With MACE-MPA-0 (machine-learned potential), we obtain for Ni_Pt (10-fold site) in CaPt4Ga6 [P-6m2] (1/12 substitution) a substitution energy of 1.0 eV. Calculations on Pb_Ge (site 1 of 3) in MgLa2Ir3Ge4 [C222] (1/12 substitution) with r2SCAN meta-GGA yield a substitution energy of 1.7 eV. Calculations on Bi_Sb (site 2 of 3) in Al4B2As3Sb3 [Cm] (1/9 substitution) with r2SCAN meta-GGA yield a substitution energy of 0.8 eV. With PET-OMAD-S (machine-learned potential), we obtain for Hg_Ga (5-fold site) in SrAu2Ga2 [Cmme] (1/12 substitution) a substitution energy of 0.5 eV. Calculations on Sb_Te in ordered Mg0.25Zn0.75Se0.75Te0.25 [P3m1] (1/4 substitution) with DFT (PBEsol) yield a substitution energy of 1.3 eV. With MACE-MPA-0 (machine-learned potential), we obtain for I_Se (next to 3 In) in In4SnSe8 [R3m] (1/16 substitution) a substitution energy of -0.4 eV. Calculations on Pb substituting for Al (site 2 of 2) in Al2PSb [Pmc21] (1 in 16) with WC (remark: doubtful: it includes the strain energy of another functional's geometry) yield a substitution energy of 1.5 eV. Calculations on Nb_Mo (site 2 of 2) in TaMo3Se8 [Imm2] (1/6 substitution) with rVV10 yield a substitution energy of -0.6 eV. With r2SCAN meta-GGA, we obtain for Ru_Fe in LiFeSn2O6 [C2/c] (1/4 substitution) (remark: not the ground state) a substitution energy of 2.4 eV. Calculations on Al_Pb in PbSnS2 [P21/c] (1/8 substitution) with HSE06 hybrid DFT (remark: doubtful: it includes the strain energy of another functional's geometry) yield a substitution energy of 0.0 eV. Calculations on Mg_Ni in gamma′-Ni3Al [Pm-3m] (1/24 substitution) with r2SCAN meta-GGA (remark: doubtful) yield a substitution energy of 0.8 eV. Calculations on Ga_B (10-fold site) in Mo5B3 [Fmmm] (1/12 substitution) with HSE06 hybrid DFT yield a substitution energy of 0.8 eV. Calculations on Cu_Hg in ordered Hg0.5Zn0.5Se [I-42d] (1/10 substitution) with PET-OMat-S (machine-learned potential) yield a substitution energy of 0.3 eV. With DFT (PBEsol), we obtain for Ta_Zr (site 1 of 2) in ordered Hf0.2Zr0.8C [C2/m] (1/12 substitution) a substitution energy of 0.2 eV. With optB86b-vdW, we obtain for Ge substituting for Ni in L12 Ni3Fe [Pm-3m] (1 in 24) (remark: doubtful: it includes the strain energy of another functional's geometry) a substitution energy of -0.1 eV. Calculations on As_Te (4-fold site) in AuInTe2 [P21] (1/16 substitution) with PET-OMat-S (machine-learned potential) yield a substitution energy of 0.8 eV.